Computed values

Task: estimate the PBEsol result for rutile CrO2 (P42/mnm).
Answer: mean density of states in a window of roughly ±0.2 eV centred on EF 0.258 states/eV per atom, spin polarisation of the electronic states near the Fermi level 100 % and largest local spin magnetic moment μ_spin 1.994 μB

Task: estimate the PBE result for the (11-20) facet of GaInPSb (R3m) (4.3-Å-thick slab).
Answer: γ_surf 0.2 J m⁻²

Q: What does PBE give for SiGeO4 (C2221)?
A: The mass density is 2.987 g/cc, the mean nearest-neighbor separation is 1.656 Å, the lattice constant a is 7.173 Å, the cell length b is 7.181 Å, the c is 7.110 Å and the mean interatomic distance between silicon and its 4 nearest neighbouring atoms is 1.636 Å.

Q: What does LDA give for a neutral Ge-on-Sn antisite in SnGeSiN4 (Cm) (28-atom cell, from the pure elements) (remark: doubtful: it includes the strain energy of another functional's geometry)?
A: The energy of formation is -0.5 eV.

Q: What does LDA give for the (100) surface of KGaF4 (I-4m2) (7.4 Å film) (remark: doubtful: the result may owe much to the strain of another method's geometry)?
A: The theoretical E_gap is 4.8 eV.

Task: estimate the LDA result for Si on the Al site (SiAl) in G-phase Al12Mn (1-in-24 replacement).
Answer: mean density of states in a window of roughly ±0.4 eV centred on EF 0.299 states/eV per atom

Task: estimate the PBEsol result for Ta2Nb2Mo2C3 (tantalum niobium molybdenum carbide) (C2/m).
Answer: mean density of states in a window of roughly ±0.2 eV centred on EF 0.369 states/eV per atom

Task: estimate the PBEsol result for neutral antisite In on the Ga sublattice (InGa) in GaInNAs (P3m1) (36-atom supercell, elemental reference states).
Answer: energy of formation -0.2 eV